Calculated properties

Task: estimate the HSE06 result for InAgMgSeS2 (space group Cm, No. 8).
Answer: theoretical bandgap energy 1.62 eV

Task: estimate the r²SCAN result for the (100) surface plane of barium strontium oxide BaSr2O3 (space group Immm, No. 71) (3.7 Å film).
Answer: surface energy per unit area 0.82 J m-2